Computed values

Calculations on tetragonal As3RbZn4 in P4/mmm, tetragonal (under biaxial strain of -1.5% in the (001) plane) with GGA-PBE yield a strain perpendicular to the (001) plane of 1.223 %.
Calculations on tetragonal HfO4Zr in P-4m2, tetragonal (under biaxial strain of +1.5% in the (001) plane) with GGA-PBEsol yield a strain perpendicular to the (001) plane of -0.573 %.
Calculations on tetragonal AsMg2RbSe in I-4m2, tetragonal (under biaxial strain of -1.5% in the (001) plane) with GGA-PBEsol yield a strain perpendicular to the (001) plane of 0.730 %.
Calculations on tetragonal AgGa2Hf in P4/mmm, tetragonal (under biaxial strain of -1.5% in the (001) plane) with r²SCAN yield a strain perpendicular to the (001) plane of 1.361 %.
With GGA-PBE, we obtain for tetragonal Co2HfSi2 in I4/mmm, tetragonal (under biaxial strain of -3% in the (001) plane) a strain perpendicular to the (001) plane of 2.304 %.
With r²SCAN, we obtain for tetragonal Mo2N in I41/amd, tetragonal (under biaxial strain of -1% in the (001) plane) a strain perpendicular to the (001) plane of 1.173 %.
Calculations on CdFeTe2 in P-4m2 (+1% biaxial strain in the (001) plane) with GGA-PBE yield a strain perpendicular to the (001) plane of -1.364 %.
With GGA-PBEsol, we obtain for CoPt2NiAl4 in I4mm (+1% biaxial strain in the (001) plane) a strain perpendicular to the (001) plane of -1.530 %.
With DFT-LDA, we obtain for La2AuCoSb4 in P-4m2 (-1.5% biaxial strain in the (001) plane) a strain perpendicular to the (001) plane of 1.992 %.
With GGA-PBE, we obtain for orthorhombic AlGaTi2 in Pmmm, orthorhombic (under biaxial strain of -1% in the (001) plane) a strain perpendicular to the (001) plane of 0.813 %.
Calculations on tetragonal Al10Ni3Rh2 in P4/mmm, tetragonal (under biaxial strain of +4.5% in the (001) plane) with GGA-PBEsol yield a strain perpendicular to the (001) plane of -1.815 %.
With DFT-LDA, we obtain for tetragonal AsTa in I41md, tetragonal (under biaxial strain of -1.5% in the (001) plane) a strain perpendicular to the (001) plane of 1.733 %.
With GGA-PBE, we obtain for tetragonal Au2CuIn in P4/mmm, tetragonal (under biaxial strain of +3% in the (001) plane) a strain perpendicular to the (001) plane of -4.736 %.
With r²SCAN, we obtain for tetragonal KLaO6Sn2 in P4/mmm, tetragonal (under biaxial strain of +1.6% in the (001) plane) a strain perpendicular to the (001) plane of -0.922 %.
With GGA-PBE, we obtain for MgZn3O4 in I-42m (-1.5% biaxial strain in the (001) plane) a strain perpendicular to the (001) plane of 2.136 %.
Calculations on tetragonal As2Co2La in I4/mmm, tetragonal (under biaxial strain of +1.5% in the (001) plane) with GGA-PBEsol yield a strain perpendicular to the (001) plane of -1.926 %.
With GGA-PBEsol, we obtain for tetragonal HfSSi in P4/nmm, tetragonal (under biaxial strain of +2% in the (001) plane) a strain perpendicular to the (001) plane of -1.069 %.
Calculations on tetragonal Fe2TiV in P4/mmm, tetragonal (under biaxial strain of -1% in the (001) plane) with GGA-PBEsol yield a strain perpendicular to the (001) plane of 1.068 %.
Calculations on SnGeO4 in I41md (+3% biaxial strain in the (001) plane) with GGA-PBEsol yield a strain perpendicular to the (001) plane of -1.669 %.
Calculations on tetragonal AgMn3N in P-4m2, tetragonal (under biaxial strain of -2% in the (001) plane) with GGA-PBEsol yield a strain perpendicular to the (001) plane of 1.182 %.
Calculations on tetragonal CoCu2Ni in P4mm, tetragonal (under biaxial strain of -2.4% in the (001) plane) with DFT-LDA yield a strain perpendicular to the (001) plane of 3.112 %.
With GGA-PBE, we obtain for tetragonal Al2Pt in I4/mmm, tetragonal (under biaxial strain of -1% in the (001) plane) a strain perpendicular to the (001) plane of 0.528 %.
Calculations on stannite CdCu2GeSe4 (under biaxial strain of -1.2% in the (001) plane) with r²SCAN yield a strain perpendicular to the (001) plane of 1.608 %.
Calculations on tetragonal Co2Fe3Ni in P4/mmm, tetragonal (under biaxial strain of -3.6% in the (001) plane) with GGA-PBEsol yield a strain perpendicular to the (001) plane of 7.711 %.